First-principles data

Task: estimate the HSE06 result for cubic ZrRuRhAl (F-43m).
Answer: theoretical least direct gap 0.23 eV, theoretical band gap with spin-orbit coupling 0.18 eV and theoretical least direct gap with spin-orbit coupling 0.18 eV

Task: estimate the HSE06 result for monoclinic La₂ScVO₆ (P2₁/c).
Answer: theoretical least direct gap 2.96 eV

Q: What does HSE06 give for monoclinic Rb₃Ca(AsO₄)₂ (C2/m)?
A: The theoretical least direct gap is 2.54 eV.

Task: estimate the r2SCAN+rVV10 result for orthorhombic Ba₂MgZrS₅ (Cmc2₁).
Answer: theoretical least direct gap 1.47 eV